H-terminated Si(110) (one H per surface Si atom), etch step (*Si)(*SiH)2SiH + H2(g) → (*Si)(*SiH)SiH2 + *SiH2 (H2 breaking the Si-Si chain bond), 1.25 nm² surface cell by r2SCAN+rVV10 (remark: not checked against measurements) -> binding energy of the reactant to the surface (negative if bound) -0.03 eV, ΔE (separated reactants → product) 0.82 eV
α-cristobalite SiO2(101) with 4.9 single silanols per nm², reaction O-H* + SiMe3(NC4H8) → O-SiMe2(NC4H8)* + CH4 (first ligand exchange), 1.63 nm² cell by ωB97M-V//r2SCAN+rVV10 (remark: not checked against measurements) -> binding energy before reaction (negative if bound) -1.01 eV, overall reaction energy, from separated reactants to separated products -1.88 eV, E_rxn at the most stable site found (separated products vs. separated reactants) -2.09 eV, reaction energy from separated reactants to adsorbed products, before desorption -2.06 eV, ΔE_des of the gaseous product 0.18 eV
(0001)-oriented α-Al2O3 with a hydroxylated surface, 15.3 bridge-bonded OH per nm², reaction O-H* + Si2H6 → O-SiH3* + SiH4 (first ligand exchange), 1.37 nm² surface cell by rev-vdW-DF2//r2SCAN+rVV10 (remark: not checked against measurements) -> binding energy before reaction (negative if bound) -0.36 eV, overall reaction energy, from separated reactants to separated products 0.55 eV, E_rxn at the most stable site found (separated products vs. separated reactants) -1.05 eV, reaction energy from separated reactants to adsorbed products, before desorption 0.25 eV, ΔE_des of the gaseous product 0.30 eV
Si0.5Ge0.5(100) fully covered by OH–Si–Ge–H dimers, with the adsorbates on alternating sides of the row, etch step (*Ge)(*GeH)(*Si)Si(OH) + HBr(g) → (*Ge)(*GeH)SiBr(OH) + *SiH (HBr breaking the Si-Si back bond), central Si, starting bonds to O/Si/Ge/Ge = 1.66/2.36/2.40/2.47 Å, dissociation of the 2.36 Å bond, 1.22 nm² per cell by HSE06-D3(BJ)//r2SCAN+rVV10 with a ωB97M-V cluster correction (remark: not checked against measurements; one random arrangement of the alloy) -> binding energy of the reactant to the surface (negative if bound) -0.46 eV
bare GaAs(110), reaction MoO2Cl2 → MoO2Cl* + Cl* (dissociative adsorption), 1.35 nm² cell by r2SCAN+rVV10 (remark: not checked against measurements) -> binding energy before reaction (negative if bound) -1.43 eV, reaction energy ΔE, separated reactants → product -1.80 eV
H-covered Ge(100)-(2×1) at 1 ML (one H per dimer atom), reaction Ge-H* + WF6 → Ge-WF5* + HF (ligand exchange on a hydrogen-ended surface), 1.28 nm² surface cell by r2SCAN+rVV10 (remark: not checked against measurements) -> binding energy before reaction (negative if bound) -0.35 eV, overall reaction energy, from separated reactants to separated products 0.86 eV, reaction energy from separated reactants to adsorbed products, before desorption 0.61 eV, ΔE_des of the gaseous product 0.25 eV
bare Cu(100), etch step HCl(g) → Cl (on 4 Cu) + H (on 2 Cu) (HCl breaking its H-Cl bond), 1.01 nm² cell by RPBE//r2SCAN+rVV10 (remark: not checked against measurements) -> initial-state adsorption energy E_ads (negative values indicate binding) 0.16 eV, ΔE_rxn (separated reactants → product) -0.79 eV
otherwise clean GaN(10-10) surface, reaction H2(g) + CH3* → H* + CH4(g) (exchange with a surface group; the molecule's H atom bonds to the surface group's C atom, and the rest of the molecule stays on the surface) at a surface Ga atom, neighbouring N capped by H, 1.32 nm² simulation cell by HSE06-D3(BJ)//r2SCAN+rVV10 (remark: not checked against measurements) -> binding energy before reaction (negative if bound) -0.18 eV, overall reaction energy, from separated reactants to separated products 0.39 eV, reaction energy from separated reactants to adsorbed products, before desorption 0.05 eV, ΔE_des of the gaseous product 0.34 eV
H/Si(001)-(2×1), H-covered everywhere but the reaction site, reaction Si2H6(g) → SiH3* + SiH3* (dissociative adsorption; SiH3 goes to the P atom and SiH3 to the Si atom) at the two atoms of one dimer (bare Si and bare P), 2.36 nm² surface cell by rev-vdW-DF2//r2SCAN+rVV10 (remark: not checked against measurements) -> binding energy before reaction (negative if bound) -0.42 eV, reaction energy ΔE, separated reactants → product -0.90 eV
stepped (0001) surface of 4H-SiC (bilayer step height), all other surface sites capped by H, reaction SiH2(g) → SiH2* (addition to dangling bonds; the Si atom bridges the two sites) at two neighbouring atoms of a step's edge (bare C and bare C), 2.62 nm² surface cell by HSE06-D3(BJ)//r2SCAN+rVV10 (remark: not checked against measurements; a structure isn't fully relaxed; one of the step's bonds has already formed) -> binding energy before reaction (negative if bound) -4.02 eV
amorphous Si3N4 functionalized with NH2 (4.3/nm²) and NH (4.3/nm²), etch step (*N)2(*NH)SiF + H2O(g) → (*N)(*NH)SiF(OH) + *NH (H2O breaking the Si-N back bond (to *N)), Si center, neighbors before reaction F (1.61 Å), N (1.70 Å), N (1.78 Å) and N (1.82 Å), scission of the 1.82 Å bond, 1.16 nm² cell by HSE06-D3(BJ)//r2SCAN+rVV10 (remark: not checked against measurements; one patch of a glass that a learned potential made; one site of one small amorphous model; the surface is metastable, as it has a lower form) -> binding energy of the reactant to the surface (negative if bound) -0.70 eV
zinc-blende ZnS(110), with one H2S for each top Zn, a third of them split into SH and H, etch step *Zn + *SH + HBr(g) → *Zn-Br + H2S(g) (HBr turning SH into H2S), 1.22 nm² cell by RPBE//r2SCAN+rVV10 (remark: not checked against measurements; the reference surface relaxed to a lower form) -> initial-state adsorption energy E_ads (negative values indicate binding) 0.05 eV, net reaction energy including product desorption, relative to the separated reactants -0.56 eV, reaction energy ΔE = E(separated products) − E(separated reactants), best site found -0.54 eV
0.25 ML O(hcp)/Ru(0001) in the (2×2) phase, reaction SiH3(NiPr2) → SiH3* + NiPr2* (dissociative adsorption), 1.01 nm² surface cell by rev-vdW-DF2//r2SCAN+rVV10 (remark: not checked against measurements) -> binding energy before reaction (negative if bound) -1.36 eV
hydroxylated cubic bixbyite In2O3(111) with 3.4 bridging OH groups per nm², reaction O-H* + SnMe4 → O-SnMe3* + CH4 (first ligand exchange), 1.78 nm² surface cell by RPBE//r2SCAN+rVV10 (remark: not checked against measurements) -> binding energy before reaction (negative if bound) 0.37 eV, overall reaction energy, from separated reactants to separated products 0.00 eV, E_rxn at the most stable site found (separated products vs. separated reactants) -0.42 eV, reaction energy from separated reactants to adsorbed products, before desorption 0.28 eV, ΔE_des of the gaseous product -0.28 eV
hydroxylated anatase TiO2(001), with 4.7 terminal OH per nm², reaction O-H* + ZnEt2 → O-ZnEt* + C2H6 (first ligand exchange), 1.28 nm² cell by r2SCAN+rVV10 (remark: not checked against measurements) -> binding energy before reaction (negative if bound) -0.73 eV, overall reaction energy, from separated reactants to separated products -1.85 eV, reaction energy from separated reactants to adsorbed products, before desorption -2.11 eV, ΔE_des of the gaseous product 0.26 eV